First-principles data

Calculations on C7H6N4Zn (C2/c) with r²SCAN+rVV10 and r²SCAN yield an average LO phonon energy of 40 meV.